Simulation summary

* subsurface interstitial B under the Al-terminated γ-TiAl(110) surface, indices of the four-atom cell, 1.5 B atoms/nm², most stable site 2.15 to 5 Å deep: RPBE on rescaled rev-vdW-DF2 geometries (remark: the same calculation in rev-vdW-DF2 missed its lab check on pure metals) E_abs = E(host + B) − E(host) − [E(BH3, gas) − 3/2 E(H2, gas)] -0.61 eV, energy relative to the adsorbed state B* -0.44 eV